Formula & Space group & Theory & Result \\
\hline
TiTa3NbC5 & Imm2 & PET-OMat-S (machine-learned potential) & atomic volume 11 Å3/atom \\
GeSi$_{6}$Sn$_{5}$ & P31m, no. 157 & GFN1-xTB (tight binding) & Hill shear modulus 24.46 GPa; Young's modulus (Voigt–Reuss–Hill average) 65.91 GPa; maximum zone-centre phonon frequency ω$_{max}$ of the modelled cell 457.9 1/cm; mixing energy relative to SiGe and SiSn in the P-6m2 structure -75.38 meV per atom; Hill-averaged Poisson ratio 0.347; theoretical Vickers hardness (H$_{v}$, empirical model) 3.694 GPa \\